According to r2SCAN+rVV10, Pbcn-phase HfO2 with Cr substituting 12.5% of the cations, compensated by O vacancies at 3.12% of O sites (relaxed lattice parameters and positions (zero stress), one Hf28Cr4O62 SQS, no configurational averaging) (remark: not checked against measurements) has a calculated band gap Eg (counting any defect levels) of 1.8 eV. At the RPBE at r2SCAN's lattice level, a nearest-neighbor N_O–Al_Hf pair in HfO2 in Pca21, No. 29 (charge +3, at a 3-fold site of O, C1 symmetry, local vibrational mode: the 2nd highest of 2, an asymmetric O-N-O stretch) (remark: its lab check passed, but had no case like this) shows a harmonic vibrational frequency of 908 cm⁻¹. According to hybrid DFT (HSE06), O-site N with added H close to the a-Al2O3/a-InGaZnO4 interface (in the amorphous InGaZnO4, 0.6 Å away from interface 2) (remark: one site in one model; the passivant doesn't stay bonded at the defect) has a net spin magnetic moment in charge state +1 of 1 Bohr magnetons and a Hirshfeld spin on the main spin-bearing atom, N, q = +1 of 0.73 Bohr magnetons. According to DFT (r2SCAN), an In atom (bonded to 6 O; 2.64 Å from the defect) at interstitial H (charge +1; as a hydroxyl; nearest metals Ga at 2.5 Å, In at 2.6 Å, In at 2.8 Å, In at 3.1 Å and In at 3.3 Å) in amorphous mixed oxide of indium, gallium and zinc in the atomic proportions 3:2:1 (remark: not checked against measurements; a learned potential made the glass; without the cell's charged background, about 0.2 eV higher per unit of positive charge; with the core hole its sign may differ) has an initial-state contribution to the In 1s binding energy shift from the average over In atoms in the defect-free film of 0.04 eV and a ΔEB(In 1s, initial state) with respect to the same site in the defect-free cell of 0.34 eV.